{"formula": "cubic CdO2", "sg": "Pa-3", "case": "-3.6% biaxial strain in the (110) plane", "xc": "vdW-DF-C09", "calculated energy band gap [eV]": 1.3}
{"formula": "tetragonal In3Al2N5", "sg": "I-4m2", "observed": "Al0.40In0.60N (alloy, P63mc): optical gap = 2.3 eV (film, 298 K, apparent gap, high residual carrier concentration, optical transmittance)", "xc": "hybrid DFT (HSE06)", "calculated energy band gap [eV]": 1.5}